DFT results

[HSE06] scheelite-type BiAsO4: theoretical minimum vertical gap between the valence and conduction bands = 4.58 eV
[r²SCAN] orthorhombic CdIn2P3H3Se (No. 36): theoretical minimum vertical gap between the valence and conduction bands = 1.67 eV
[HSE06] tetragonal CsSnI3 (No. 127): theoretical minimum vertical gap between the valence and conduction bands = 0.72 eV
[HSE06] rhombohedral GeAsTe3 (No. 148): theoretical minimum vertical gap between the valence and conduction bands = 0.84 eV